Ca2Pd2In (space group C2/c), r2SCAN structure, axes b < c < a / LAK / average carrier speed at the Fermi level: 5.96 ×10⁵ m/s